Within hybrid DFT (HSE06), WO3 (P63) is found to have a calculated minimum direct band gap of 3.26 eV and a calculated E_gap with SO coupling of 3.22 eV. As measured, WO3 (P21/c) has a smallest direct gap of 3.5 eV (direct optical gap, photoelectrochemical) and a band gap of 2.8 eV (n-type).

Within DFT (r2SCAN), Y2PtO5 (Pnma) is found to have a calculated minimum direct band gap of 1.16 eV.

YNiCoO4 (P-1) was studied in r²SCAN+U, where its calculated minimum direct band gap equals 0.99 eV.

Within hybrid DFT (HSE06), Sr3InRuO6 (R-3c) is found to have a calculated minimum direct band gap of 1.82 eV.

Within r²SCAN+rVV10, CuPt3CrS5 (C2/m) is found to have a calculated minimum direct band gap of 0.88 eV.

Within hybrid DFT (HSE06), Cs4NaInSn3 (Cc) is found to have a calculated minimum direct band gap of 1.16 eV and a calculated E_gap with SO coupling of 1.01 eV.

Within hybrid DFT (HSE06), FeIn2Te4 (Cm) is found to have a calculated minimum direct band gap of 1.31 eV.

HoCCl6 (P63/m) was studied in r²SCAN+rVV10 (remark: 4f levels left out), where its calculated minimum direct band gap equals 1.10 eV.

Within r²SCAN+U, Ni2CrO5 (I41/amd) is found to have a calculated minimum direct band gap of 0.74 eV.

Within r²SCAN+U, CuNiCoFeO4 (P2/c) is found to have a calculated minimum direct band gap of 1.36 eV.

Within hybrid DFT (HSE06), SrCr2Te4 (Imma) is found to have a calculated minimum direct band gap of 0.80 eV.

Within hybrid DFT (HSE06), BeInAl2SiN5 (P21) is found to have a calculated minimum direct band gap of 4.64 eV, a ρ of 4.44 g/cm3 and a signed distance to the hull of all other phases (positive above) of 78 meV atom⁻¹.

Within hybrid DFT (HSE06), SrPrInSnO6 (Pc) (remark: 4f levels left out) is found to have a calculated minimum direct band gap of 4.14 eV and a calculated E_gap with SO coupling of 4.13 eV.

Ge2NbO6 (C2/m) was studied in DFT (r2SCAN), where its calculated minimum direct band gap equals 0.83 eV.

Within hybrid DFT (HSE06), double perovskite LiNd2OsO6 (remark: 4f levels left out) is found to have a calculated minimum direct band gap of 2.43 eV.

Cd5Mn2Fe8Ga6S28 (I-42m) was studied in hybrid DFT (HSE06), where its calculated minimum direct band gap equals 2.10 eV.

Mg3Bi2 (R-3) was studied in hybrid DFT (HSE06), where its calculated minimum direct band gap equals 0.65 eV.

Within hybrid DFT (HSE06), Ra2SiO4 (Pnma) is found to have a calculated minimum direct band gap of 5.82 eV.

NbO(PO4) (C2/m) was studied in hybrid DFT (HSE06), where its calculated minimum direct band gap equals 4.65 eV.

Within DFT (r2SCAN), In2WN4 (P4122) (NM calculation) is found to have a calculated minimum direct band gap of 0.63 eV.

Within hybrid DFT (HSE06), CdBr2 (Pnnm) is found to have a calculated minimum direct band gap of 3.20 eV. Experimentally, CdBr2 (R-3m) has a band gap of 4.5 eV.

Within hybrid DFT (HSE06), AlGe3N5 (P21) is found to have a calculated minimum direct band gap of 3.88 eV and a ρ of 4.77 g/cm3.

double perovskite Sr2CrOsO6 (R-3) was studied in DFT (r2SCAN), where its calculated minimum direct band gap equals 1.45 eV.

Within hybrid DFT (HSE06), CaCrSb (P-62m) is found to have a calculated minimum direct band gap of 0.70 eV.

Within DFT (r2SCAN), Mg2AlNbO6 (R3) is found to have a calculated minimum direct band gap of 4.31 eV.

BePN2 (Aea2) was studied in hybrid DFT (HSE06), where its calculated minimum direct band gap equals 4.09 eV.

Within DFT (r2SCAN), Sr2Ag2O3 (Pmmn) is found to have a calculated minimum direct band gap of 2.66 eV.

Mg3Si2S6 (P-31c) was studied in r²SCAN+rVV10, where its calculated minimum direct band gap equals 3.27 eV.

Al2Ge2O7 (P2/m) was studied in hybrid DFT (HSE06), where its calculated minimum direct band gap equals 4.64 eV.

TaV2Al (Fm-3m) was studied in DFT (r2SCAN), where its calculated minimum direct band gap equals 0.80 eV.

Within r²SCAN+U, LiMo2O4 (Cc) is found to have a calculated minimum direct band gap of 1.53 eV.

NaPbSmO4 (P4122) was studied in hybrid DFT (HSE06) (remark: 4f levels left out), where its calculated minimum direct band gap equals 3.11 eV and its calculated E_gap with SO coupling equals 3.00 eV.